Calculated properties

Calculations on ordered Ta₀.₅Nb₀.₅C (space group P4/mmm, No. 123) with WC yield a density of states within about 0.2 eV of the Fermi level of 0.340 states/eV per atom and a mean Fermi velocity of 8.503 10⁵ m/s.
With PBEsol, we obtain for a two-dimensional (2D) nanosheet of ReSSe (on the lattice of VSSe) a density of states within about 0.2 eV of the Fermi level of 0.358 states/eV per atom.